HSE06 run on Ni2 Sn1 Zr2 (space group Cmmm, No. 65), +1.5% biaxial strain in the (010) plane finished: lowest optical phonon frequency at Γ (imaginary shown as negative) = 86.34 1/cm
PBEsol run on Au4 Sc1 (space group I4/m, No. 87), +0.8% uniaxial strain along [110] finished: lowest optical phonon frequency at Γ (imaginary shown as negative) = 77.25 1/cm
r2SCAN run on Cu2 Se2 Si1 Sr1 Te2 (space group C2, No. 5) finished: lowest optical phonon frequency at Γ (imaginary shown as negative) = 44.37 1/cm
HISS run on Hf2NiAl (space group Pmm2) finished: lowest optical phonon frequency at Γ (imaginary shown as negative) = 53.02 1/cm
PET-OMat-S (machine-learned potential) run on As1 Na1 Se3 (space group C2/m, No. 12) (remark: doubtful: it relaxed to a cell whose proportions differ from the given one's by over 8%) finished: lowest optical phonon frequency at Γ (imaginary shown as negative) = 25.87 1/cm
r2SCAN run on Ca4 Fe1 N2 Ni1 Pt2 (space group I4/mmm, No. 139), +1.6% biaxial strain in the (001) plane, other dimensions held finished: lowest optical phonon frequency at Γ (imaginary shown as negative) = 30.98 1/cm
rVV10 run on F8 Mg1 Nb1 O2 V1 (space group Cm, No. 8), +3.6% uniaxial strain along [100], other dimensions held finished: lowest optical phonon frequency at Γ (imaginary shown as negative) = 47.08 1/cm
MACE-MPA-0 (machine-learned potential) run on Au1 Pt1 Ru1 V1 (space group Pmmm, No. 47), -3% biaxial strain in the (100) plane finished: lowest optical phonon frequency at Γ (imaginary shown as negative) = 76.51 1/cm